Computed values

With r²SCAN, we obtain for hexagonal yttrium phosphate (at T = 300 K) a frequency below which heat is carried in 100 nm grains (50%) of 77 cm-1 and a frequency below which heat is carried in 100 nm grains (90%) of 242 cm-1.